Within DD-PBE0 on HSE06 geometries, Cd on Ga's site next to Mn on Ga's site in wurtzite GaN (space group P63mc) (charge 0, spin 3/2, about Cs symmetry, nucleus: Ga with 4 N at 1.94 to 1.95 Å, 3.22 Å from the atom with the most spin, mean of 2 alike) (remark: the isotropic part lacks core polarization) is found to have an isotropic hyperfine parameter a(⁶⁹Ga) of 20.2 MHz and a ⁶⁹Ga anisotropic hyperfine parameter b (A∥ = a + 2b) of 1.73 MHz. Within r2SCAN on HSE06 geometries, the Zn_Ga-Sn_Ga complex in monoclinic Ga₂O₃ (charge +1, spin 1/2, on the Ga site with 4 O at a mean 1.84 Å and the Ga site with 6 O at a mean 2.00 Å, about Cs symmetry, nucleus: Ga with 4 O at 1.83 to 1.87 Å, 4.44 Å from the atom with the most spin, mean of 2 alike) (remark: the isotropic part lacks core polarization; in a test radical the isotropic part was over 25% off the all-electron value) is found to have an isotropic hyperfine parameter a(⁶⁹Ga) of -6.00 MHz and a ⁶⁹Ga anisotropic hyperfine parameter b (A∥ = a + 2b) of 0.72 MHz. Within r2SCAN on HSE06 geometries, the Va_Ga-Se_As complex in ZB GaAs (charge -1, spin 1/2, about Cs symmetry, nucleus: Ga with 4 As at 2.43 to 2.47 Å, 2.43 Å from the atom with the most spin, mean of 2 alike) (remark: probably depends on the cell's size; the isotropic part lacks core polarization; in a test radical the isotropic part was over 25% off the all-electron value) is found to have an isotropic hyperfine parameter a(⁶⁹Ga) of -25.3 MHz and a ⁶⁹Ga anisotropic hyperfine parameter b (A∥ = a + 2b) of 1.68 MHz.